formula	space group	system	functional	remark	result
FeCoPt4	P2_1/m	-	r2SCAN	-	D_calc 17.30 g cm⁻³; mean nearest-neighbour distance 2.654 Å; length of lattice vector a 4.727 Å; b lattice parameter 5.445 Å; cell parameter along the c axis 6.675 Å; β (conventional cell) 90.88 degrees
Sc5Co4Si	P4/mmm	-	PBEsol	-	D_calc 5.370 g cm⁻³; mean nearest-neighbour distance 2.665 Å; length of lattice vector a 3.114 Å; cell parameter along the c axis 15.58 Å; average Si-site bond length (12 nearest neighbors) 2.894 Å
Sb3Al2P3As2	R3m	-	r2SCAN	-	D_calc 3.874 g cm⁻³; mean nearest-neighbour distance 2.511 Å; length of lattice vector a 3.890 Å; cell parameter along the c axis 64.94 Å; average Sb-site bond length (4 nearest neighbors) 2.887 Å
Ba2Zn2PSbO	Cm	-	HSE06	-	D_calc 5.696 g cm⁻³; mean nearest-neighbour distance 2.427 Å; length of lattice vector a 12.43 Å; b lattice parameter 4.195 Å; cell parameter along the c axis 7.622 Å; β (conventional cell) 122.6 degrees
Co3Pt2PdNi6	Pmm2	-	PBEsol	-	D_calc 12.19 g cm⁻³; mean nearest-neighbour distance 2.502 Å; length of lattice vector a 3.584 Å; b lattice parameter 3.619 Å; cell parameter along the c axis 10.77 Å; average Co-site bond length (12 nearest neighbors) 2.544 Å
Ba3SrW2O6F8	P1	-	r2SCAN	-	D_calc 6.071 g cm⁻³; mean nearest-neighbour distance 2.172 Å; length of lattice vector a 7.118 Å; b lattice parameter 7.316 Å; cell parameter along the c axis 7.386 Å; average Sr-site bond length (8 nearest neighbors) 2.642 Å
TaSbO5	Pmc2_1	-	r2SCAN	-	D_calc 6.626 g cm⁻³; mean nearest-neighbour distance 1.932 Å; length of lattice vector a 3.830 Å; b lattice parameter 12.89 Å; cell parameter along the c axis 3.885 Å; average Sb-site bond length (5 nearest neighbors) 1.951 Å
half-Heusler YNiBi	F-43m	+2% biaxial strain in the (001) plane	r2SCAN	-	D_calc 8.556 g cm⁻³; mean nearest-neighbour distance 2.823 Å; shortest Bi–neighbor distance in the first coordination shell 2.823 Å; largest Bi–ligand distance in the first coordination shell 2.823 Å; perpendicular strain ε⊥ along the (001) normal -0.864 %
C4H9Sb7	P2_1/m	-	r²SCAN+D3(BJ)	doubtful: the cells may differ in a second way, such as a distortion that only some of them made, so their differences needn't come from the stated change	D_calc 4.124 g cm⁻³; length of lattice vector a 9.035 Å; b lattice parameter 5.849 Å; cell parameter along the c axis 14.09 Å; β (conventional cell) 100.4 degrees; average Sb-site bond length (first coordination sphere) 2.608 Å
ScGa2Al4P7	Imm2	-	r2SCAN	-	D_calc 2.850 g cm⁻³; mean nearest-neighbour distance 2.384 Å; length of lattice vector a 3.893 Å; b lattice parameter 3.894 Å; cell parameter along the c axis 39.13 Å; average Sc-site bond length (4 nearest neighbors) 2.544 Å
Zn2CdO3	Cmc2_1	-	r2SCAN	-	D_calc 6.100 g cm⁻³; mean nearest-neighbour distance 2.010 Å; length of lattice vector a 10.14 Å; b lattice parameter 5.851 Å; cell parameter along the c axis 5.342 Å; average O-site bond length (4 nearest neighbors) 2.056 Å
Mn4PtNi5	C2/m	-	PBEsol	-	D_calc 9.852 g cm⁻³; mean nearest-neighbour distance 2.452 Å; length of lattice vector a 13.12 Å; b lattice parameter 3.753 Å; cell parameter along the c axis 5.068 Å; β (conventional cell) 106.9 degrees